Calculated properties

formula	space group	method	remark	result
Re2MoS4SeTe	Cm	HSE06+D3(BJ)	-	orientationally averaged effective hole mass (harmonic average) 0.922 m0
HgAl4As4S	R3m	r²SCAN+D3(BJ)	-	orientationally averaged effective hole mass (harmonic average) 0.272 m0
AgCdSbO4	I-4, no. 82	r2SCAN meta-GGA	-	orientationally averaged effective hole mass (harmonic average) 2.495 m0
In4AlP5	I-4m2	LAK	-	orientationally averaged effective hole mass (harmonic average) 0.277 m0
Ca2Zn2Sb2O	P6_3/mmc, no. 194	DFT (PBEsol)	-	orientationally averaged effective hole mass (harmonic average) 0.146 m0; G_Hill 29.88 GPa; aggregate Young's modulus Y (VRH) 76.76 GPa; single-crystal elastic constant C11 108.7 GPa; single-crystal elastic constant C12 57.98 GPa
Cs2NaAuO	P4/mmm, no. 123	PBEsol+D3	doubtful	orientationally averaged effective hole mass (harmonic average) 1.081 m0
Al2TaNbO8	Imm2, no. 44	r2SCAN meta-GGA	-	orientationally averaged effective hole mass (harmonic average) 1.771 m0; maximum zone-centre phonon frequency ω_max of the modelled cell 878.9 cm^-1; mixing energy relative to AlNbO4 and AlTaO4 in the I41md structure 0.129 meV per atom
Zn2AlGa3O8	R-3m, no. 166	DFT (PBEsol)	-	orientationally averaged effective hole mass (harmonic average) 1.876 m0; G_Hill 86.81 GPa; aggregate Young's modulus Y (VRH) 226.0 GPa; maximum zone-centre phonon frequency ω_max of the modelled cell 697.0 cm^-1; mixing energy relative to ZnGa2O4 and ZnAl2O4 in the Fd-3m structure 5.292 meV per atom; Poisson's ratio (Hill) 0.302
Li3H3As2	Pm, no. 6	r2SCAN meta-GGA	-	orientationally averaged effective hole mass (harmonic average) 0.631 m0
Sr2ZnCdO2Se2	Cm	r2SCAN meta-GGA	-	orientationally averaged effective hole mass (harmonic average) 0.477 m0
BeAuVO4	I-4, no. 82	LDA+U	doubtful	orientationally averaged effective hole mass (harmonic average) 2.247 m0
CdSnZn2Te4	I-4, no. 82	r2SCAN meta-GGA	-	orientationally averaged effective hole mass (harmonic average) 0.491 m0